Calculations on SiSeS (Pm, No. 6) with DFT (LDA) (remark: doubtful: it includes the strain energy of another functional's geometry) yield an energy relative to the Pbcm ordering with 33% unlike pairs of 2.308 meV/atom.